{"formula": "hexagonal rhenium", "sg": "P63/mmc", "case": "(0001) cleavage, split where the atomic layer spacing is 2.23 Å", "xc": "r²SCAN+rVV10 on r²SCAN geometries", "remark": "not checked against measurements; in r2SCAN the structure is unstable, or nearly so, even before it's strained; may depend on the slab's thickness", "relaxed work of separation (both faces together, in the 1×1 cell) [J/m²]": 6.42}
{"formula": "cubic silicon", "sg": "Fd-3m", "case": "Si-site Re at a perfect (undissociated) screw dislocation, Burgers vector 1/2⟨110⟩, line along ⟨110⟩, core structure: glide set, reconstructed with a double period, one defect per 15.4 Å of line", "xc": "r2SCAN meta-GGA", "distance from Re to its nearest atom (in the bulk, charge -1) [Å]": 2.34, "Löwdin charge of Re (in the bulk, charge -1) [e]": 0.06}
{"formula": "amorphous In-Ga-Zn oxide (In:Ga:Zn = 2:3:1)", "case": "O atom (of those within 4 Å) whose 1s level changes most at an O vacancy holding one H (charge -1; with two electrons trapped on metals)", "xc": "LAK ΔSCF on r²SCAN geometries", "remark": "not checked against measurements; a learned potential made the glass; some sites may ionize in a larger cell; some sites aren't minima in HSE06; some sites include a lasting rearrangement of the glass; most sites are probably less stable than at charge +1", "scatter (1σ) of the core-level O 1s binding-energy shift (over 30 sites) [eV]": 0.53}
{"formula": "SrF2", "sg": "Fm-3m", "case": "cleavage on the (111) plane, fluorite-type structure, cut between atomic planes 1.67 Å apart, with F outermost on both sides", "xc": "r2SCAN meta-GGA", "traction (at a rigid opening of 1.05 Å) [GPa]": 4.10, "traction (at a rigid opening of 1.4 Å) [GPa]": 2.43, "traction (at a rigid opening of 1.9 Å) [GPa]": 1.11, "traction (at a rigid opening of 2.6 Å) [GPa]": 0.35, "traction (at a rigid opening of 3.6 Å) [GPa]": 0.01}